Co6Ni9Ga in #187, (0001) surface / r²SCAN / surface energy: 2.05 J m-2
NbTc2Ge in #225, (331) surface / r²SCAN / vacuum work function: 4.45 eV